Computed values

RPBE at r²SCAN's lattice predicts that B$_\text{As}$ in ZB gallium(III) arsenide (charge -2, Td symmetry, local vibrational mode: the only one, 3-fold degenerate) has a harmonic wavenumber (64-site cell, one k-point) of 590 cm-1.

harmonic transition-state theory on optB88-vdW//rev-vdW-DF2 predicts that the reaction Hf(HN(CH3)2)(NH2)(Cp)* → Hf(NH2)(Cp)* + HN(CH3)2* on Hf/N-terminated HfN(100) (remark: the same calculation in rev-vdW-DF2 missed its lab check on barriers) has a log10 of the forward rate constant in s⁻¹ (200 °C) of 12.6, a log10 of the forward rate constant in s⁻¹ (300 °C) of 12.8, a log10 of the forward rate constant in s⁻¹ (400 °C) of 12.9 and a log10 of the backward rate constant in s⁻¹ (300 °C, per site at unit coverages) of 5.2.

r²SCAN+rVV10 gives the (21$\bar{3}$0)-oriented 180° domain wall in CuBr with the wurtzite structure (array of kinks spaced 2.5 cells apart on an IDB*, wall moves as the kinks move, -3% equibiaxial strain in the (0001) plane) (remark: not checked against measurements; the cell's two walls may interact; the functionals may have ended in unlike forms of the wall; a lower form on the path isn't counted) a wall energy of -32.9 mJ/m².

r²SCAN + Kubo-Greenwood on PBEsol geometries gives random vacancies on the Zr sublattice of hexagonal Al$_{3}$Zr$_{4}$ (P6/mmm) (11% of Zr sites or 6.2 defects per 100 total sites, initial magnetic moments parallel, no phonons, isotropic average) (remark: some moments ended antiparallel, which may not be the lowest order; many defects may have changed form on relaxing; this functional tends to overestimate metals' moments; relaxed without spin) a residual resistivity of one spin channel alone (spin parallel to the starting moments) of 310 μΩ cm and a residual resistivity of one spin channel alone (spin antiparallel to the starting moments) of 310 μΩ cm.